Calculated properties

r²SCAN+SOC gives AgCuB2Se4 (P-1, no. 2) (remark: doubtful: it includes the strain energy of another functional's geometry) an excess enthalpy over a mechanical mixture of C2/m CuBSe2 and C2/m AgBSe2 of -4.009 meV atom⁻¹.